CH3I adsorbed on Si-terminated TaSi2(10-12)
functional: rev-vdW-DF2
shortest I–Ta bond length between adsorbate and surface: 2.96 Å
C–H bond length in the adsorbate: 1.09 Å
C–I bond length in the adsorbate: 2.19 Å